Computed values

Q: What does r2SCAN+rVV10 give for the reaction [C2H6N]* + WCl5 → Cl* + [C2H6N]WCl4* at a full inhibitor layer of bis(dimethylamino)dimethylsilane (bound by SiMe2(NMe2)2 → SiC4H12N* + C2H6N*; 1.1 per nm²) on TiN(100) (clean surface) (supercell area of 1.78 nm²) (remark: not checked against measurements; other bonds change too)?
A: The net reaction energy with reactants and products at infinite separation is -1.46 eV.